HSE06@PBE run on Mg2ZnO3 (space group C2/m) finished: calculated bandgap energy = 4.7 eV